Calculated properties

Compound; Space group; System; Theory; Remark; Result
Ti3Co5; Cmmm; +0.5% uniaxial strain along [001]; GGA-PBEsol; -; "longest distance from Co to its first shell of neighbours 2.780 Å; mean transverse strain -0.171 %"
CaGeO7SiTi; P1, no. 1; -; vdW-DF-C09; -; calculated smallest direct gap 3.238 eV
Au5MgSn; P4/mmm, no. 123; -; GGA-PBEsol; -; density of states within about 0.2 eV of the Fermi level 0.377 states/eV per atom
NiPd3; Cmmm, no. 65; -; EAM (force field); -; volume 14.0 Å³ per atom
Y6In2N; Fm-3m; -; r²SCAN; without LO-TO splitting; highest zone-center phonon frequency 379 cm⁻¹
Fe2Hf3Ni; I4/mmm, no. 139; I4/mmm order with 67% unlike pairs; r²SCAN; -; "density 12.68 g/cm³; mean distance to the nearest neighbour 2.714 Å; lattice constant a 4.420 Å; lattice constant c 18.93 Å"
Ag3BiSe4; I-42m, no. 121; -; PET-OMat-S (machine-learned potential); without LO-TO splitting; highest zone-center phonon frequency 163 cm⁻¹
Ge6HfPd6; P6/mmm, no. 191; -; r²SCAN; -; volume 16.3 Å³ per atom